First-principles data

* tetragonal Pt$_2$Ta$_5$Ti (space group P-4m2, #115), neutral vacant platinum site ($\mathrm{Va_{Pt}}$), 32-atom simulation cell: r2SCAN meta-GGA mean outward NN displacement Δr around the defect -0.026 angstrom, maximum displacement of a host atom from its unrelaxed position 0.064 angstrom
* ZnInNO (space group Pca21), neutral In-on-Zn antisite, 32-atom cell: r2SCAN meta-GGA mean outward NN displacement Δr around the defect 0.086 angstrom, maximum displacement of a host atom from its unrelaxed position 0.095 angstrom
* rhombohedral HfN$_5$V$_2$Zr$_2$ (space group R-3m, #166), neutral antisite hafnium on the zirconium sublattice ($\mathrm{Hf_{Zr}}$), 40-atom simulation cell: r2SCAN meta-GGA (remark: doubtful) mean outward NN displacement Δr around the defect -0.038 angstrom, maximum displacement of a host atom from its unrelaxed position 0.054 angstrom
* cubic AlAuHf (space group F-43m, #216), neutral antisite hafnium on the aluminum sublattice ($\mathrm{Hf_{Al}}$), 48-atom simulation cell: r2SCAN meta-GGA mean outward NN displacement Δr around the defect 0.045 angstrom, maximum displacement of a host atom from its unrelaxed position 0.053 angstrom
* Zr3TiC2Sn2 (space group P3m1), neutral Sn-on-Ti antisite, 32-atom cell: r2SCAN meta-GGA mean outward NN displacement Δr around the defect 0.092 angstrom, maximum displacement of a host atom from its unrelaxed position 0.114 angstrom
* trigonal ordered Sn$_{0.5}$Ge$_{0.5}$S$_{0.25}$Se$_{1.75}$ (space group P3m1, #156), neutral antisite germanium on the selenium sublattice ($\mathrm{Ge_{Se}}$) (site 1 of 7), 36-atom simulation cell: r2SCAN+D3(BJ) mean outward NN displacement Δr around the defect 0.082 angstrom, maximum displacement of a host atom from its unrelaxed position 0.617 angstrom
* tetragonal AuMg$_2$Rh (space group P4/mmm, #123), neutral antisite magnesium on the rhodium sublattice ($\mathrm{Mg_{Rh}}$), 32-atom simulation cell: r2SCAN meta-GGA mean outward NN displacement Δr around the defect 0.047 angstrom, maximum displacement of a host atom from its unrelaxed position 0.117 angstrom
* monoclinic NbSi$_8$Ti$_6$Zr (space group P2/m, #10), neutral vacant silicon site ($\mathrm{Va_{Si}}$) (next to 1 Nb, 4 Si, 5 Ti and 2 Zr), 32-atom simulation cell: r2SCAN meta-GGA mean outward NN displacement Δr around the defect -0.013 angstrom, maximum displacement of a host atom from its unrelaxed position 0.215 angstrom